Simulation summary

formula; case; functional; remark; result
near-interface N_O in an a-Al2O3/a-InGaZnO4 stack; a-Al2O3 side, 1.4 Å from interface 2, site with 3 Al nearest neighbors; HSE06; "one site in one model; includes a wider rearrangement of the stack; not converged with the cell's size; an unsure charge correction; this method missed its lab check"; "effective correlation energy U (negative for negative-U behavior), charge state +4 1.66 eV; effective correlation energy U (negative for negative-U behavior), charge state +3 -1.08 eV"
V_C near the SiO2/4H-SiC(1-100) interface; on the 4H-SiC side, 2.0 Å from interface 1, site with 4 Si nearest neighbors; HSE06; "one site in one model; the defect moves or rebonds away from this site; this method missed its lab check"; effective correlation energy U (negative for negative-U behavior), charge state 0 0.91 eV